First-principles data

O12Pd2Th5 (113) surface (Cmmm, #65) by DFT (r2SCAN) -> r2SCAN E_ads(CH4, molecular) -0.42 eV
Ca3Ni3Bi4 (I-43d), (110) surface by DFT (r2SCAN) -> r2SCAN E_ads(CH4, molecular) -0.22 eV
GaTa4Te8 (11-20) surface (R3m, #160) by DFT (r2SCAN) -> r2SCAN E_ads(CH4, molecular) -0.37 eV
Al4IrLa4Ni3 (10-1) surface (Pm, #6) by DFT (r2SCAN) -> r2SCAN E_ads(CH4, molecular) -0.16 eV